Sn2ZnLu (space group P4/nmm) was studied in r2SCAN, where its unscreened Drude plasma energy equals 5.57 eV, its minimum principal-axis bare plasma energy ħω_p,min equals 4.40 eV, its first (lowest) plasmon energy equals 14.38 eV, its fraction of incident sunlight absorbed by an opaque specimen equals 37 %, its daylight transmittance of a 10 nm film equals 15 % and its width of the hyperbolic frequency range equals 0.00 eV.
GaIr2Li4Si (space group P-4m2) was studied in r2SCAN, where its unscreened Drude plasma energy equals 6.47 eV, its minimum principal-axis bare plasma energy ħω_p,min equals 6.24 eV, its first (lowest) plasmon energy equals 17.76 eV, its −ε_1/ε_2 at 633 nm equals 0.65, its fraction of incident sunlight absorbed by an opaque specimen equals 29 % and its daylight transmittance of a 10 nm film equals 30 %.
YNi2Pt3 (space group P6/mmm) was studied in r2SCAN, where its unscreened Drude plasma energy equals 4.74 eV, its minimum principal-axis bare plasma energy ħω_p,min equals 4.44 eV, its −ε_1/ε_2 at 633 nm equals 0.50, its fraction of incident sunlight absorbed by an opaque specimen equals 33 %, its daylight transmittance of a 10 nm film equals 23 % and its width of the hyperbolic frequency range equals 0.00 eV.
Within r2SCAN, InRhCa (space group Pnma) is found to have an unscreened Drude plasma energy of 4.35 eV, a minimum principal-axis bare plasma energy ħω_p,min of 4.03 eV, a first (lowest) plasmon energy of 10.89 eV, a −ε_1/ε_2 at 633 nm of 0.50, a fraction of incident sunlight absorbed by an opaque specimen of 37 % and a daylight transmittance of a 10 nm film of 29 %.